HSE06 hybrid DFT run on triclinic Cd₄MgSTe₄ (P1) finished: volume = 32.7 Å³ per atom
TASK run on Na2IrO4 (C2/m), (001) surface, 5.2 Å film finished: theoretical band gap = 0.00 eV
DFT-LDA run on 2H-tungsten diselenide (P6₃/mmc), Mg at the W position (Mg_W), 1 out of 8 (remark: doubtful: the moment doesn't fit the electron count, so bands are partly filled on this k-mesh) finished: theoretical gap between filled and empty levels = 0.000 eV
DFT-LDA run on orthorhombic AsBeGeP (I2₁2₁2₁), Bi at the P position (Bi_P), 1 out of 16 (remark: doubtful: it includes the strain energy of another functional's geometry) finished: substitution energy = 1.49 eV
DFT (PBEsol) run on monoclinic ordered Hf₂.₅Zr₀.₅O (C2) finished: formation energy = -1.47 eV per atom
PET-OMat-S (machine-learned potential) run on tetragonal Al₃Cu₂Ni (P4/mmm), (101) facet, 11.2 Å thin film finished: surface energy = 1.48 J/m²
MACE-MPA-0 (machine-learned potential) run on trigonal BaGa₄O₈Sr (P-31m), neutral interstitial Cu atom (Cuᵢ), supercell size: 42 atoms, reference: pure elements finished: formation energy = 2.11 eV
MACE-MPA-0 (machine-learned potential) run on MnCoFe4Pt2Pd2Ni2 (Pm) finished: bulk modulus = 169 GPa
r2SCAN meta-GGA run on GdRuO4 (P21/c), (001) surface, 7.2 Å film (remark: not the ground state; doubtful: it includes the strain energy of another functional's geometry) finished: surface energy = 1.22 J/m²
DFT (PBEsol) run on orthorhombic CuPdSc (Cmcm), (100) facet, 8.5 Å thin film finished: surface energy = 1.63 J/m²
DFT (PBEsol) run on monoclinic Ca₂GeRhSn (C2/m) finished: volume = 22.8 Å³ per atom
r2SCAN meta-GGA run on monoclinic Be₂SeTe₅Zn₄ (Cm), Li at the Zn position (Li_Zn) (site 4 of 4), 1 out of 12 finished: lattice constant a = 15.60 Å, lattice constant b = 4.102 Å, lattice constant c = 9.951 Å, mean distance from the doped site to its 4 nearest neighbours = 2.613 Å, change in volume per atom = -0.443 %
HSE06 hybrid DFT run on monoclinic Al₂NbO₈Ta (Cm), neutral Al vacancy (V_Al) (site 1 of 2), supercell size: 36 atoms, reference: pure elements finished: formation energy = 13.86 eV
r2SCAN meta-GGA run on rhombohedral F₆PbPd (R-3m), neutral interstitial H atom (Hᵢ), supercell size: 32 atoms, reference: pure elements finished: formation energy = -0.25 eV
DSH run on CdHg4Zn3S8 (P3m1) finished: theoretical widest gap near the Fermi level = 1.418 eV, theoretical gap between filled and empty levels = 1.418 eV
HSE06 hybrid DFT run on MoAlCu4 (C2) finished: theoretical band gap = 0.00 eV